Task: estimate the r²SCAN result for ZrCdBi$_{2}$O$_{6}$ in R3.
Answer: atomic volume 14.8 Å³ per atom

Q: What does r2SCAN+rVV10 give for C14H21NO3Si in P-1?
A: The splitting of the top two valence bands is 0.03 eV.

Q: What does r²SCAN give for Ba2SrZn in P4mm?
A: The E$_{f}$ is -0.09 eV/atom.

Task: estimate the r²SCAN result for Rh$_{3}$CsS$_{5}$ in C2/m.
Answer: first-neighbor distance r(Rh–S) 2.32 angstrom and first-neighbor distance r(Cs–S) 3.35 angstrom